Calculated properties

MgCdSeS (I41md) | DFT-PBEsol | formation energy: -0.92 eV/atom